| formula | space group | case | method | remark | result |
|---|---|---|---|---|---|
| PdHfO3 | R-3 | (11-20) surface, 5.5 Å film | DFT (PBE) | doubtful: the cells may differ in a second way, such as a distortion that only some of them made, so their differences needn't come from the stated change | γ_surf 0.16 J/m² |
| TaNbO5 (0 1 0) | P21/m | 5.7 Å thin film | DFT (PBE) | doubtful: it includes the strain energy of another functional's geometry | γ_surf 0.60 J/m² |
| SnSiO4 | Pmn21 | (100) surface, 7.5 Å film | rigid-ion Morse (force field) | - | γ_surf 1.94 J/m² |
| W3MoS8 | P-6m2 | P substituting for S (site 2 of 4), 1 in 24 | r2SCAN+D3(BJ) | - | ΔE_sub 1.97 eV |
| MgZnO2 | P4/mmm | (110) surface, 8.6 Å film | DFT (PBE) | - | ionization energy 4.60 eV |
| HfZrS2Se2 | C2/m | - | PBE+D3(BJ) | - | unit-cell edge length a 13.40 angstrom; b 3.668 angstrom; c 6.351 angstrom; density 5.894 g/cm^3; average distance from each atom to its closest neighbor 2.591 angstrom; conventional unit cell angle β 117.4 degrees |
| Fe7Ni | Cmmm | neutral iron-on-nickel antisite defect, nickel-rich, 32 atoms/cell | r2SCAN meta-GGA | doubtful: it includes the strain energy of another functional's geometry | defect formation energy 0.36 eV |
| Hf2InC MAX phase | - | neutral vacant hafnium site, calculated in a cell of 32 atoms | DFT (PBE) | - | mean outward NN displacement Δr around the defect 0.111 angstrom; maximum host-atom displacement Δr_max 0.112 angstrom |